First-principles data

* NaLa2TlTe4 [P2/m], neutral Tl vacancy, 32-atom cell, from the pure elements: PET-OMAD-S (machine-learned potential) E_form 0.75 eV
* Rb2AgCl7 [No. 12], neutral Rb vacancy defect, 40-atom cell, from the pure elements: PET-OMat-S (machine-learned potential) E_form 4.83 eV
* Cd3Zn3S4Se2 [P-4m2], neutral Cd-on-Zn antisite (next to 2 S and 2 Se), 24-atom cell, from the pure elements: r²SCAN+rVV10 (remark: doubtful: it includes the strain energy of another functional's geometry) E_form 0.31 eV
* CsPd2F5 [No. 15], neutral H interstitial, 32-atom cell, from the pure elements: r2SCAN (remark: doubtful) E_form -1.08 eV
* Bi2Sb4Se3Te6 [No. 156], neutral Sb vacancy defect (site 2 of 4), 45-atom cell, from the pure elements: rVV10 E_form 2.03 eV
* Al2C [No. 194], neutral Al-on-C antisite defect, 54-atom cell, C-rich: MACE-MPA-0 (machine-learned potential) E_form 3.85 eV
* Ga5PSb4 [No. 82], neutral Sb-on-P antisite defect, 40-atom cell, from the pure elements: HSE06 (remark: doubtful: it includes the strain energy of another functional's geometry) E_form 0.54 eV
* Nb7Ru [No. 139], neutral Nb vacancy defect (site 3 of 3), 32-atom cell, Nb-rich: PBEsol E_form 3.52 eV
* KTaO3 [No. 12], neutral O vacancy defect (site 2 of 3), 30-atom cell, from the pure elements: GAM (remark: doubtful: it includes the strain energy of another functional's geometry) E_form 6.59 eV
* Ni5Zn4In [No. 123], neutral In-on-Ni antisite defect (site 3 of 3), 40-atom cell, from the pure elements: BEEF-vdW (remark: doubtful: it includes the strain energy of another functional's geometry) E_form 2.28 eV
* SnSi5 [Cmc21], neutral Si vacancy (site 3 of 5), 36-atom cell, Sn-rich: r2SCAN (remark: doubtful: a label or description may not fit the structure that was computed) E_form 3.44 eV
* LaPtGaN [No. 129], neutral Ga-on-La antisite defect, 32-atom cell, from the pure elements: PET-MAD-S 1.6 (machine-learned potential) E_form 4.29 eV